Calculated properties

r2SCAN run on monoclinic HfMnAu4 (space group C2/m, #12) finished: elastic stiffness C11 = 248 GPa, elastic stiffness C12 = 121 GPa, elastic stiffness C13 = 107 GPa, elastic stiffness C22 = 173 GPa, elastic stiffness C23 = 134 GPa, elastic stiffness C33 = 181 GPa
r2SCAN run on hexagonal Zr4AuAlN2 (space group P-6m2, #187) finished: elastic stiffness C11 = 274 GPa, elastic stiffness C12 = 95.2 GPa, elastic stiffness C13 = 104 GPa, elastic stiffness C33 = 286 GPa, elastic stiffness C44 = 79.2 GPa